Computed values

SnSiO4 (space group C2, no. 5), (100) face, d_slab = 10.0 Å by DFT-PBE -> surface formation energy 1.29 J m⁻²
Co2La2O3Se2 (space group I4/mmm, no. 139), (100) face, d_slab = 4.0 Å by DFT-r2SCAN (remark: not the ground state; doubtful: it includes the strain energy of another functional's geometry) -> surface formation energy 0.77 J m⁻²
fluorite-type TiH2, (111) face, d_slab = 7.7 Å by DFT-PBEsol (remark: doubtful: it includes the strain energy of another functional's geometry) -> surface formation energy 1.60 J m⁻²
B4 MgO, (10-10) face, d_slab = 11.4 Å by SevenNet-0+D3(BJ) (machine-learned potential) -> surface formation energy 1.63 J m⁻²; vs observed: MgO (Fm-3m): mean surface energy = 1 J/m² (298 K)
orthorhombic BaH2, (001) face, d_slab = 15.5 Å by DFT-PBEsol -> surface formation energy 0.51 J m⁻²
Ta2NbV2C5 (space group Immm, no. 71), (001) face, d_slab = 15.3 Å by DFT-r2SCAN (remark: doubtful: it includes the strain energy of another functional's geometry) -> surface formation energy 3.57 J m⁻²
HgPb3SeTe3 (space group Amm2, no. 38), (010) face, d_slab = 6.1 Å by DFT-PBEsol -> surface formation energy 0.44 J m⁻²
Ti2OS2 (space group P-6m2, no. 187), (11-20) face, d_slab = 5.0 Å by DFT-PBEsol -> surface formation energy 0.98 J m⁻²
BaTeS2 (space group P-421m, no. 113), (100) face, d_slab = 3.6 Å by DFT-PBEsol -> surface formation energy 0.48 J m⁻²
cotunnite-type BaCl2, (001) face, d_slab = 18.7 Å by DFT-r2SCAN -> surface formation energy 0.31 J m⁻²
CdHgS2 (space group R3m), (11-20) surface, 10.5 Å film by PET-OMat-S (machine-learned potential) -> surface formation energy 0.26 J m⁻²
rocksalt CsI, (110) face, d_slab = 8.3 Å by MACE-MPA-0 (machine-learned potential) -> surface formation energy 0.20 J m⁻²
CoAg (space group P4/nmm), (110) surface, 7.7 Å film by DFT-PBE (remark: doubtful: it includes the strain energy of another functional's geometry) -> surface formation energy 1.32 J m⁻²
InMo3Se3 (space group P63/m, no. 176), (0001) face, d_slab = 11.1 Å by DFT-r2SCAN (remark: doubtful: it includes the strain energy of another functional's geometry) -> surface formation energy 0.92 J m⁻²
TiGeO4 (space group Cmmm, no. 65), (010) face, d_slab = 6.4 Å by DFT-PBE -> surface formation energy 0.60 J m⁻²
SrCa3 (space group Pm-3m, no. 221), (111) face, d_slab = 9.7 Å by DFT-r2SCAN -> surface formation energy 0.46 J m⁻²
brookite TiO2 (space group Pbca, no. 61), (010) face, d_slab = 4.6 Å by rigid-ion Morse (force field) -> surface formation energy 1.72 J m⁻²; vs observed: TiO2 (brookite, Pbca): mean surface energy = 1 J/m² (calorimetry)
TiAl2 (space group Cmmm), (010) surface, 12.2 Å film by PET-MAD-S 1.6 (machine-learned potential) -> surface formation energy 1.70 J m⁻²
IrPd2NiGe2 (space group P21/m), (010) surface, 3.8 Å film by SevenNet-0 (machine-learned potential) -> surface formation energy 1.37 J m⁻²
CuCo3 (space group Pm-3m, no. 221), (111) face, d_slab = 6.1 Å by PW91 (remark: doubtful: it includes the strain energy of another functional's geometry) -> surface formation energy 1.81 J m⁻²
MgGeO3 (space group C2/m, no. 12), (001) face, d_slab = 12.5 Å by DFT (LDA) (remark: doubtful: it includes the strain energy of another functional's geometry) -> surface formation energy 0.92 J m⁻²
trigonal NbLiO3, (11-20) face, d_slab = 7.8 Å by SevenNet-0+D3(BJ) (machine-learned potential) -> surface formation energy 1.31 J m⁻²
B2 NiBe, (110) face, d_slab = 5.5 Å by SevenNet-0 (machine-learned potential) -> surface formation energy 2.27 J m⁻²
epsilon-InAu3, (100) face, d_slab = 4.7 Å by PET-OMat-S (machine-learned potential) -> surface formation energy 0.53 J m⁻²
YLa (space group R3m, no. 160), (11-20) face, d_slab = 3.7 Å by PET-OMAD-S (machine-learned potential) -> surface formation energy 0.96 J m⁻²
B20 RuGe (space group P213, no. 198), (001) face, d_slab = 4.8 Å by MACE-MPA-0 (machine-learned potential) -> surface formation energy 1.48 J m⁻²
Cu2NiPt (space group C2/m, no. 12), (010) face, d_slab = 3.9 Å by PET-OMat-S (machine-learned potential) -> surface formation energy 1.99 J m⁻²
layered hexagonal AlN, (10-10) face, d_slab = 5.7 Å by revPBE+D3 (remark: doubtful: it includes the strain energy of another functional's geometry) -> surface formation energy 2.45 J m⁻²
PdBeF6 (space group R-3, no. 148), (11-20) face, d_slab = 12.0 Å by DFT-PBE -> surface formation energy 0.37 J m⁻²
Ti2HfCN2 (space group Imm2), (010) surface, 4.3 Å film by DFT-PBE (remark: doubtful: it includes the strain energy of another functional's geometry) -> surface formation energy 1.48 J m⁻²
Sn2PbSe3 (space group P-3m1, no. 164), (11-20) face, d_slab = 4.2 Å by DFT-PBEsol -> surface formation energy 0.25 J m⁻²
AgAlO2 (space group Pna21), (010) surface, 3.4 Å film by DFT-PBE (remark: doubtful: it includes the strain energy of another functional's geometry) -> surface formation energy 1.19 J m⁻²